DFT results

Crystal; Space group; Case; Functional; Calculated band-gap energy [eV]
Ca4Po3Te; Pm-3m; +3.6% biaxial strain in the (001) plane; DD-r2SCANH; 2.8
HgZn5Se6; C222; -; r2SCANh; 1.9